Computed values

rev-vdW-DF2 predicts that ReSnS2Se2 (P3m1, #156) has a density of states within about 0.2 eV of the Fermi level of 0.512 states/eV per atom. revPBE predicts that MoReS4 (P-6m2, #187) has a density of states within about 0.2 eV of the Fermi level of 0.621 states/eV per atom. PW91 gives LiZn3B (P6/mmm, #191) (remark: doubtful) a density of states within about 0.2 eV of the Fermi level of 0.244 states/eV per atom. LDA predicts that AgPO2 (P4mm, #99) (external pressure of 1.5 GPa) has a density of states within about 0.2 eV of the Fermi level of 0.110 states/eV per atom. AM05 predicts that Nb2CN (R-3m, #166) (biaxial ε_∥ = +2%, (10-10) plane) has a density of states within about 0.2 eV of the Fermi level of 0.317 states/eV per atom, a mean Fermi velocity of 7.077 10⁵ m/s, an energy relative to the unstrained cell of 15.48 meV/atom and a mean in-plane stress, positive in tension of 11.09 GPa. PBE predicts that ordered W0.5Mo0.5CoAl2 (Pmm2, #25) (biaxial ε_∥ = +0.5%, (001) plane) (remark: not the ground state) has a density of states within about 0.2 eV of the Fermi level of 0.812 states/eV per atom, a spin polarisation near the Fermi level of 5.57 %, a largest spin moment on one atom of 1.023 μB, an energy relative to the unstrained cell of 0.581 meV/atom and a mean in-plane stress, positive in tension of 1.276 GPa. r²SCAN gives TiFePdSi2 (I-4m2, #119) (using the ZrFePdSi2 cell parameters) a density of states within about 0.2 eV of the Fermi level of 0.630 states/eV per atom. r2SCAN+D3(BJ) gives TaPt2S6 (C2/m, #12) (using the TaPt2Se6 cell parameters) a density of states within about 0.2 eV of the Fermi level of 0.498 states/eV per atom. PBEsol gives WNiAl2 (Fm-3m) (on the lattice of NbNiAl2) a density of states within about 0.2 eV of the Fermi level of 0.878 states/eV per atom, a mean Fermi velocity of 3.460 10⁵ m/s and a largest spin moment on one atom of 0.000 μB. TPSS gives TaVWN3 (Amm2, #38) a density of states within about 0.2 eV of the Fermi level of 0.422 states/eV per atom. RPBE gives L12 NiAu3 (uniaxial [110] strain of -1.5%) (remark: doubtful) a density of states within about 0.2 eV of the Fermi level of 0.629 states/eV per atom and a mean Fermi velocity of 4.936 10⁵ m/s. PBEsol predicts that CoNiSe2 (P-3m1, #164) (external pressure of 2.5 GPa) has a density of states within about 0.2 eV of the Fermi level of 0.831 states/eV per atom and a mean Fermi velocity of 3.322 10⁵ m/s. r²SCAN gives HfSi3C2Ge2 (P3m1, #156) (external pressure of 12 GPa) a density of states within about 0.2 eV of the Fermi level of 0.373 states/eV per atom. WC gives C54-TiSi2 (biaxial ε_∥ = +2%, (001) plane) a density of states within about 0.2 eV of the Fermi level of 0.371 states/eV per atom. optB86b-vdW gives Co2CuSn (F-43m) (at 1.5 GPa) a density of states within about 0.2 eV of the Fermi level of 1.476 states/eV per atom, a mean Fermi velocity of 2.161 10⁵ m/s, a spin polarisation near the Fermi level of -71.29 % and a largest spin moment on one atom of 1.357 μB. GFN1-xTB (tight binding) gives ordered Sn0.1Ge0.7Si0.2 (R3m, #160) (biaxial ε_∥ = +1.5%, (0001) plane) a density of states within about 0.2 eV of the Fermi level of 0.060 states/eV per atom, an energy relative to the unstrained cell of 4.180 meV/atom and a mean in-plane stress, positive in tension of 1.775 GPa. GFN1-xTB (tight binding) predicts that Ge5Si2C3 (R3m, #160) has a density of states within about 0.2 eV of the Fermi level of 0.124 states/eV per atom. LDA gives TiS (P63/mmc, #194) (uniaxial [0001] strain of +0.5%) a density of states within about 0.2 eV of the Fermi level of 0.559 states/eV per atom, a mean Fermi velocity of 2.825 10⁵ m/s, an energy relative to the unstrained cell of 0.232 meV/atom and a uniaxial stress, positive in tension of 1.343 GPa. PBE predicts that ordered CoSi0.5Ge0.5 (Pmc21, #26) has a density of states within about 0.2 eV of the Fermi level of 0.701 states/eV per atom. PBEsol gives TiNbCo6 (P4/mmm, #123) a density of states within about 0.2 eV of the Fermi level of 1.103 states/eV per atom. PBEsol gives CsCdSb (P4/nmm) a density of states within about 0.2 eV of the Fermi level of 0.103 states/eV per atom, a shear modulus (Hill average) of 10.40 GPa, a Young's modulus (Hill average) of 26.44 GPa, an elastic constant C11 of 41.58 GPa, an elastic constant C12 of 9.38 GPa and an elastic constant C13 of 12.05 GPa. r²SCAN gives Zr2CN (R-3m, #166) a density of states within about 0.2 eV of the Fermi level of 0.244 states/eV per atom and a mean Fermi velocity of 8.558 10⁵ m/s. r²SCAN predicts that Ta6CN2 (P312, #149) has a density of states within about 0.2 eV of the Fermi level of 0.281 states/eV per atom. r²SCAN predicts that LiAu2CuSe2 (P-6m2, #187) (using the LiAg2CuSe2 cell parameters) (remark: doubtful) has a density of states within about 0.2 eV of the Fermi level of 0.116 states/eV per atom. r²SCAN predicts that a sheet of YZrCl2 (+1.2% biaxial strain in its plane) has a density of states within about 0.2 eV of the Fermi level of 0.755 states/eV per atom, an energy relative to the unstrained cell of 2.666 meV/atom and a mean in-plane stress, positive in tension of 1.299 N/m. LDA predicts that PtPdSi2 (Pmn21, #31) has a density of states within about 0.2 eV of the Fermi level of 0.249 states/eV per atom. PBEsol gives Hf2ZrTiSi4 (Pm) (+1.5% biaxial strain in the (001) plane) a density of states within about 0.2 eV of the Fermi level of 0.271 states/eV per atom, an energy relative to the unstrained cell of 6.260 meV/atom and a mean in-plane stress, positive in tension of 4.112 GPa. PBEsol predicts that RhCu2 (P-3m1) has a density of states within about 0.2 eV of the Fermi level of 0.822 states/eV per atom. AM05 predicts that TaWRe2P4 (Amm2, #38) has a density of states within about 0.2 eV of the Fermi level of 0.490 states/eV per atom. WC predicts that Ag3Cu3Sn2 (Pm, #6) ([010]–[100] shear strain: +4.5%) has a density of states within about 0.2 eV of the Fermi level of 0.289 states/eV per atom. LDA gives V3Rh (Pm-3n, #223) (remark: doubtful) a density of states within about 0.2 eV of the Fermi level of 0.812 states/eV per atom. r²SCAN predicts that RuFeCoSi (F-43m) (remark: doubtful) has a density of states within about 0.2 eV of the Fermi level of 0.224 states/eV per atom and a spin polarisation near the Fermi level of 67.14 %.